First-principles data

When the gas-phase dissociative electron attachment e⁻ + GeCl(NMe2) → GeCl + NMe2⁻ is calculated with B2GP-PLYP-D3(BJ)//ωB97X-D3(BJ) (remark: not checked against measurements), the thermochemical threshold energy at 0 K is 2.95 eV.